* orthorhombic Sn₂Ga₂Ag₇Mg (Cmmm): r2SCAN closest Ag–Ga contact distance 2.79 Å, nearest-neighbour spacing d(Ag–Ag) 2.81 Å, closest Ag–Sn contact distance 2.85 Å, closest Mg–Ag contact distance 2.92 Å